DFT results

Formula	Symmetry	System	Theory	Remark	Result
Ti$_6$InSb$_2$ (10$\bar{1}$0)	P$\bar{6}$2m	t$_{film}$ = 12.5 Å	PBEsol	-	work function 4.03 eV
Ta$_3$W$_2$Mo	-	(100)-oriented slab, thickness ≈ 8 Å, indices referred to the ordered cell, Ru substituted for the outermost W	PBEsol	-	mean distance to the nearest neighbour 2.606 Å; height between the outermost atoms 7.050 Å; distance from a replaced site to the nearest atom of the rest of the film 2.429 Å
Co$_2$Ni (001)	I4$_1$/amd	t$_{film}$ = 10.3 Å	PBEsol+DMFT	-	largest lasting moment of a d shell in the paramagnet 1.669 μB; largest instantaneous moment of a d shell 1.892 μB
Ta$_6$FeIr	Pm$\bar{3}$	-	r2SCAN+rVV10	-	volume 16.4 Å³/atom
Mo$_6$Ag (001)	Fmmm	t$_{film}$ = 15.8 Å	EAM (force field)	-	surface energy 2.13 J/m2
InAl$_2$As$_2$Sb (100)	I$\bar{4}$m2	t$_{film}$ = 8.5 Å	SevenNet-l3i5 (machine-learned potential)	-	surface energy 0.51 J/m2
stannite Cu2HgSiTe4	I-42m	Ti substituting for Hg, 1 in 4	PBEsol	doubtful: the moment doesn't fit the electron count, so bands are partly filled on this k-mesh	net spin moment of the cell 1.597 μB; largest spin moment on one atom 1.251 μB
In$_2$Sb$_4$S$_8$ClF	Cm	-	r2SCAN+D3(BJ)	-	hole mass (harmonic mean over directions) 0.909 m_e; energy of mixing from InSb2S4F and InSb2S4Cl in the C2/m structure 3.351 meV/atom
Sr$_3$Nb$_4$O$_{12}$	Im$\bar{3}$	neutral vacancy on the Nb sublattice, pure-element reservoirs, 38-atom supercell	optB88-vdW	doubtful: it includes the strain energy of another functional's geometry	formation energy 7.59 eV
TaRu$_3$Si$_2$	P4/mmm	-	r2SCAN	-	bulk modulus 276 GPa
GaAl$_3$B$_2$As$_6$	P3m1	C atom occupying an As lattice site (site 6 of 6), sublattice concentration 1/18	PBEsol	-	substitution energy 1.11 eV
Fr$_5$CuO$_2$Po	P4/mmm	Sb atom occupying a Po lattice site, sublattice concentration 1/4	PBEsol	-	substitution energy 1.75 eV